First-principles data

monoclinic AlCu2Se3 [Cc]
functional: HSE06
theoretical band gap: 0.00 eV

corundum-type Mg4O9Ta2 [P-3c1]
functional: r2SCAN
lattice thermal conductivity along a at 300 K by the Boltzmann equation in r2SCAN: 7.50 W/(m K)
lattice thermal conductivity along b at 300 K by the Boltzmann equation in r2SCAN: 7.50 W/(m K)
lattice thermal conductivity along c at 300 K by the Boltzmann equation in r2SCAN: 8.20 W/(m K)
free path beyond which half of the heat is carried at 300 K by the Boltzmann equation in r2SCAN: 68.3 nm
mean lattice thermal conductivity with one isotope of each element at 300 K by the Boltzmann equation in r2SCAN: 7.80 W/(m K)
share of the heat-carrying phonons' scattering that is by four-phonon collisions at 300 K by the Boltzmann equation in r2SCAN: 4.0 %

chalcopyrite silver aluminium diselenide
functional: HSE06 with spin-orbit coupling where it matters, at 300 K
density-of-states mass of the holes in HSE06: 1.06 mₑ

monoclinic LiMn16O32 [Pm]
functional: r²SCAN+U
bulk modulus: 131 GPa

cubic Al2Ca3O12Si3 [Ia-3d]
functional: r²SCAN0
net moment: 0.00 μB per atom

hexagonal C2PbTi3 [P63/mmc]
functional: Eliashberg theory (on r²SCAN's linear response, with PBEsol's spin-orbit correction)
Sommerfeld coefficient γ in r2SCAN, with any correction for spin-orbit coupling: 6.23 mJ/(mol K²)
superconducting temperature by anisotropic Eliashberg theory in r2SCAN, with any correction for spin-orbit coupling: 0.0 K
electron-phonon coupling λ: 0.24
superconducting temperature by isotropic Eliashberg theory in r2SCAN, with any correction for spin-orbit coupling: 0.0 K
product of λ and the phonons' mean square energy in r2SCAN, with any correction for spin-orbit coupling: 447 meV²
logarithmic mean energy of the phonons that couple: 30.7 meV

tetragonal lithium calcium germanate [I-42m]
functional: HSE06
static permittivity: 9.7

calcite-type vanadium(III) borate [R-3c]
functional: r²SCAN+U+rVV10
theoretical band gap: 1.11 eV